Simulation summary

Calculations on V3As in Pm-3n (on the lattice of V3P) with MS1 (remark: doubtful: the average over energy may be far from the value at the Fermi level itself, and can even change the other way) yield an electronic DOS in a window of about ±0.2 eV centered on the Fermi energy of 0.462 states/eV per atom.
With LDA (VWN), we obtain for trigonal HfZrNbTe6 in P3m1, trigonal an electronic DOS in a window of about ±0.2 eV centered on the Fermi energy of 0.494 states/eV per atom.
With DFT-LDA, we obtain for Cd4SeTe3 in Cmmm an electronic DOS in a window of about ±0.2 eV centered on the Fermi energy of 0.458 states/eV per atom.
With r2SCAN meta-GGA, we obtain for tetragonal MgScZr2N in P4/mmm, tetragonal an electronic DOS in a window of about ±0.2 eV centered on the Fermi energy of 0.444 states/eV per atom, an unscreened plasma energy averaged over polarisation directions of 3.765 eV, a free-carrier plasma energy in the ab plane of 3.718 eV, a Drude ħω_p (c-axis component) of 3.857 eV, a mean ρ0 × λ over crystal directions of 16.72 10⁻¹⁶ Ω m² and a (ρλ)_ab of 17.20 10⁻¹⁶ Ω m².